PBEsol predicts that Ge on the Al site (Ge_{Al}) (5-fold site) in BaZnAl3 in I4mm (1/15 substitution) has a substitution energy of -0.61 eV.
HSE06+D3(BJ) gives As on the Se site (As_{Se}) in 2H-NbSe2 (1/16 substitution) (remark: doubtful: it includes the strain energy of another functional's geometry) a substitution energy of 1.67 eV.
MACE-MPA-0 (machine-learned potential) gives Pd on the Mg site (Pd_{Mg}) (site 1 of 2) in Mg2SiO4 in P-3m1 (1/8 substitution) a substitution energy of 6.12 eV.
r²SCAN gives Ir substituting for Al in Al2O3 in Pbcn (1 in 16) a substitution energy of 7.40 eV.
r²SCAN gives Mn on the Mo site (Mn_{Mo}) in β-MoGe2 in I4/mmm (1/9 substitution) a substitution energy of 1.12 eV.
PBEsol gives Si on the Bi site (Si_{Bi}) in Sc4BBi2 in I4/mmm (1/10 substitution) a substitution energy of 0.41 eV.
SevenNet-0 (machine-learned potential) predicts that Te on the In site (Te_{In}) in zinc-blende InAs (1/16 substitution) has a substitution energy of 1.24 eV.
HSE06 gives As on the N site (As_{N}) (site 2 of 2) in LiCaGaN2 in P2_1/c (1/16 substitution) a substitution energy of 1.95 eV.
r²SCAN gives Mg on the Ti site (Mg_{Ti}) in TiNbSi in P31m (1/9 substitution) a substitution energy of 0.91 eV.
rVV10 gives Sb on the Te site (Sb_{Te}) (next to 1 Ti and 2 Zr) in HfZr2TiTe8 in P2/m (1/16 substitution) a substitution energy of 1.13 eV.
PET-OMat-S (machine-learned potential) gives Cl on the Se site (Cl_{Se}) (next to 2 Ir and 1 Ni) in IrNiSe4 in C2/m (1/24 substitution) (remark: doubtful: it includes the strain energy of another functional's geometry) a substitution energy of -0.46 eV.
PBEsol gives Ge on the In site (Ge_{In}) in Ag3In in C2/m (1/8 substitution) a substitution energy of 0.64 eV.
HSE06 predicts that K on the Ba site (K_{Ba}) in Ba2Pt8As in Cm (1/6 substitution) has a substitution energy of 2.57 eV.
r2SCAN+SOC predicts that Hg on the Zn site (Hg_{Zn}) in Sr4Zn2AlSi5 in P-6m2 (1/6 substitution) (remark: doubtful: it includes the strain energy of another functional's geometry) has a substitution energy of -0.04 eV.
r2SCAN+rVV10 predicts that Pb on the Sr site (Pb_{Sr}) in SrWO4 in C2/c (1/4 substitution) has a substitution energy of 4.87 eV.
HSE06 gives Se on the S site (Se_{S}) (3-fold site) in SnGe4S2Te3 in Cm (1/6 substitution) (remark: doubtful: the cells may differ in a second way, such as a distortion that only some of them made, so their differences needn't come from the stated change) a substitution energy of -0.25 eV.
rVV10 predicts that Se on the S site (Se_{S}) (site 2 of 5) in Hf2TaS5Te in P1 (1/20 substitution) has a substitution energy of 0.62 eV.
PBEsol gives Nb substituting for Mo in WMo2Cr in P4/mmm (1 in 16) a substitution energy of -0.23 eV.
BEEF-vdW predicts that O on the P site (O_{P}) in In5P2AsSb2 in Cm (1/6 substitution) (remark: doubtful: it includes the strain energy of another functional's geometry) has a substitution energy of -0.87 eV.
PBEsol gives Te on the Sn site (Te_{Sn}) in cubic antiperovskite Ba3SnO (1/7 substitution) a substitution energy of -1.15 eV.
r2SCAN+D3(BJ) gives Ga on the As site (Ga_{As}) (site 1 of 2) in alpha-As2Se3 (1/16 substitution) a substitution energy of -0.41 eV.
MACE-MPA-0 (machine-learned potential) predicts that Ge on the As site (Ge_{As}) (9-fold site) in CaRh6As4 in P-6m2 (1/12 substitution) has a substitution energy of -0.32 eV.
PET-OMat-S (machine-learned potential) predicts that Mn on the Cu site (Mn_{Cu}) (next to 6 Cu and 6 Ir) in Ir3PtCu4 in C2/m (1/16 substitution) has a substitution energy of -0.80 eV.
HSE06 gives La on the Y site (La_{Y}) in YNiGe in Pnma (1/8 substitution) a substitution energy of 0.64 eV.